DFT results

[HSEsol] chalcopyrite BeSiSb₂: E_f = 0.02 eV/atom
[DFT (r2SCAN)] monoclinic NaInSb in No. 12: total magnetic moment per atom = 0.00 μ_B/atom
[hybrid DFT (HSE06)] rhombohedral CdInAsS in No. 160: theoretical band gap Eg = 0.91 eV
[DFT (r2SCAN)] tetragonal ScNiGa₅ in No. 123, (112) surface, spin polarization neglected: vacuum work function = 4.46 eV